{"compound": "La2CuGa4Al3", "space_group": "C222", "method": "HISS", "density of states within about 0.4 eV of the Fermi energy [states/eV per atom]": 0.216}
{"compound": "TiAl2", "space_group": "I41/amd", "system": "Au substituting for Al (next to 8 Al and 4 Ti), 1 in 16", "method": "rev-vdW-DF2", "density of states within about 0.4 eV of the Fermi energy [states/eV per atom]": 0.465}
{"compound": "NbCrGaC", "space_group": "P6_3mc", "system": "Se_C, 1 out of 8", "method": "HSE06 hybrid DFT", "density of states within about 0.4 eV of the Fermi energy [states/eV per atom]": 0.409}
{"compound": "Ti3GaC", "space_group": "R-3m", "system": "Pb_Ga, 1 out of 7", "method": "DFT-LDA", "density of states within about 0.4 eV of the Fermi energy [states/eV per atom]": 0.726}
{"compound": "ZnSnBi2", "space_group": "I-42d", "method": "GGA-PBEsol", "density of states within about 0.4 eV of the Fermi energy [states/eV per atom]": 0.155}
{"compound": "Ti2W2N3", "space_group": "I4/mmm", "system": "P substituting for N (next to 4 Ti and 2 W), 1 in 15", "method": "r²SCAN+SOC", "density of states within about 0.4 eV of the Fermi energy [states/eV per atom]": 0.372}
{"compound": "Pb2ZnReO6", "space_group": "I4/m", "method": "WC", "density of states within about 0.4 eV of the Fermi energy [states/eV per atom]": 0.427, "spin polarisation of the electronic states near the Fermi level [%]": 17.27, "largest single-site spin moment (m_max) [μ_B]": 0.311}
{"compound": "K2HfNbO6", "space_group": "Fm-3m", "system": "Ba_K, 1 out of 8", "method": "GGA-PBEsol", "density of states within about 0.4 eV of the Fermi energy [states/eV per atom]": 0.432}
{"compound": "Sc3GaO", "space_group": "Cmcm", "method": "TASK", "density of states within about 0.4 eV of the Fermi energy [states/eV per atom]": 0.552}
{"compound": "Co2PtCu4Al3", "space_group": "P3m1", "method": "GGA-PBEsol", "density of states within about 0.4 eV of the Fermi energy [states/eV per atom]": 0.810, "spin polarisation of the electronic states near the Fermi level [%]": -22.96, "largest single-site spin moment (m_max) [μ_B]": 1.075}
{"compound": "cubic Laves phase TiCr2", "system": "Cd_Cr, 1 out of 16", "method": "SOGGA11", "density of states within about 0.4 eV of the Fermi energy [states/eV per atom]": 0.875}
{"compound": "Ag2SnSbTe4", "space_group": "P2/m", "system": "neutral Ag vacancy (site 1 of 2), 32-atom cell", "method": "GGA-PBEsol", "density of states within about 0.4 eV of the Fermi energy [states/eV per atom]": 0.365}
{"compound": "TaS2", "space_group": "R-3m", "system": "W_Ta, 1 out of 8", "method": "HSE06+D3(BJ)", "density of states within about 0.4 eV of the Fermi energy [states/eV per atom]": 0.368}
{"compound": "HfNiGa", "space_group": "P-62m", "system": "Zn_Ga, 1 out of 9", "method": "r²SCAN+SOC", "density of states within about 0.4 eV of the Fermi energy [states/eV per atom]": 0.386}
{"compound": "ZrPtSe2Te2", "space_group": "P3m1", "system": "P_Se (next to 3 Zr), 1 out of 8", "method": "HSE06+D3(BJ)", "density of states within about 0.4 eV of the Fermi energy [states/eV per atom]": 0.149}
{"compound": "L12 PdCu3", "space_group": "Pm-3m", "method": "r²SCAN+SOC", "density of states within about 0.4 eV of the Fermi energy [states/eV per atom]": 0.355}